First-principles data

formula; space group; system; theory; result
Rb2NbO3F; -; slab model of the (100) surface, about 10 Å thick, with Na for the outermost Rb; r²SCAN; calculated minimum direct energy gap 1.913 eV
SrAl2TiO6; C2/c; (010) surface, 11.0 Å film; GGA-PBEsol; calculated minimum direct energy gap 2.555 eV
In2HfSe3; P21/m; -; HISS+SOC; "calculated minimum direct energy gap 0.866 eV; harmonic mean of the directional hole effective masses 0.241 m₀"
rhombohedral Mg2Pb3S3Se2; R3m; -; HSE; calculated minimum direct energy gap 1.389 eV
monoclinic InRhBr6; C2; two-dimensional crystal, 1 layer; optB86b-vdW; calculated minimum direct energy gap 1.891 eV
monoclinic rubidium hydrosulfide (010); P2_1/m; 10.1 Å film; r²SCAN; calculated minimum direct energy gap 3.556 eV
KNaLaNbO5; P4/nmm; (100) surface, 5.8 Å film; HSE; calculated minimum direct energy gap 4.148 eV
rhombohedral potassium hydrogen sulfide (11-20); R3m; 7.4 Å film; r²SCAN; calculated minimum direct energy gap 3.630 eV